Sr3Pt2Sn3 (space group C2/m, No. 12); DFT-r2SCAN; mean Bader charge on strontium atoms 1.38 e; mean Bader charge on platinum atoms -1.27 e; mean Bader charge on tin atoms -0.53 e
HfZr3S8 (space group R-3m); r²SCAN+rVV10; mean Bader charge on hafnium atoms 2.24 e; mean Bader charge on zirconium atoms 2.20 e; mean Bader charge on sulfur atoms -1.10 e